Q: What does GGA-PBEsol give for CdNbVO6 (space group Amm2) (remark: doubtful: the cell and its end members may not have kept one structure)?
A: The ΔE_mix vs. Amm2 CdV2O6 and Amm2 CdNb2O6 is -0.877 meV/atom.